With r2SCAN+rVV10, we obtain for Co3 Fe1 Sc4 in I4/mmm a mean density of states in a window of roughly ±0.4 eV centred on EF of 0.521 states/eV per atom.

With HISS, we obtain for the (110) surface of Ag1 Co1 Cu4 in P4mm (d_slab = 5.5 Å) (remark: doubtful: it includes the strain energy of another functional's geometry) a surface energy of 1.12 J/m².

With LDA, we obtain for tin on the titanium site (Sn_Ti) in Pd2 Ti1 in I4/mmm (on 1 of 9 sublattice sites) (remark: doubtful: it includes the strain energy of another functional's geometry) a substitutional energy of 0.31 eV.

Calculations on the (010) surface of ordered Cd₀.₅Zn₀.₅O in Cmc2₁ (d_slab = 12.6 Å) with HSEsol (remark: doubtful: this k-mesh is coarse for a metal) yield an ionization energy of 6.15 eV.

Calculations on the (100) surface of ordered Hg₀.₄Zn₀.₆S in Imm2 (d_slab = 7.8 Å) with PBEsol yield a surface energy of 0.36 J/m².

Calculations on niobium on the tantalum site (Nb_Ta) (next to 12 Co and 4 Ta) in Co8 Ta3 Ti1 in P4̄m2 (on 1 of 6 sublattice sites) with r2SCAN yield a substitutional energy of 0.07 eV.

Calculations on an ultrathin sheet of Al2 Se5 in C2/m (4L) with r2SCAN yield an electron affinity (EA) of 3.86 eV.

With HSEsol, we obtain for TiMo3C2N2 in P3m1 a largest atomic spin magnetic moment of 0.496 μB.